DFT results

ωB97X-D3(BJ) predicts that the gas-phase reaction Mo(MeCp)(CO)(NO) + Si(OH)(CH3)(OSiH3)2 → MoH(OSi(CH3)(OSiH3)2)(MeCp)(CO)(NO) (second reactant: a molecular model of a silanol beside a methyl; surface modeled: a low-k organosilicate) (remark: the path may end in a higher isomer of the product) has a Hirshfeld charge of the molybdenum atom in the product of 0.51 e.